{"compound": "Si₆TaWZr", "space_group": "P2", "system": "+1.5% uniaxial deformation along [010]", "method": "PET-MAD-S 1.6 (machine-learned potential)", "atomic volume [Å^3/atom]": 14.7}
{"compound": "Co₃Cu₂", "space_group": "P3̄m1", "system": "+3.6% uniaxial deformation along [0001]", "method": "MACE-MPA-0 (machine-learned potential)", "atomic volume [Å^3/atom]": 11.6}
{"compound": "ordered Sn₀.₅Ge₀.₅", "space_group": "Pmm2", "system": "-1% uniaxial deformation along [010]", "method": "SevenNet-l3i5 (machine-learned potential)", "atomic volume [Å^3/atom]": 29.1}
{"compound": "CdPbTe₂", "space_group": "C2/m", "system": "under biaxial strain of -1% in the (001) plane", "method": "PBE", "atomic volume [Å^3/atom]": 31.3}
{"compound": "InN₄Sc₂Y", "space_group": "P4/mmm", "method": "PBE", "atomic volume [Å^3/atom]": 12.7}
{"compound": "HINaRb", "space_group": "P4mm", "system": "-1% uniaxial deformation along [001]", "method": "SevenNet-0 (machine-learned potential)", "atomic volume [Å^3/atom]": 35.1}
{"compound": "CGe₂PbSi₂", "space_group": "Imm2", "method": "r²SCAN", "atomic volume [Å^3/atom]": 19.9}
{"compound": "SnWO5", "space_group": "Amm2", "method": "PET-OMat-S (machine-learned potential)", "atomic volume [Å^3/atom]": 14.6}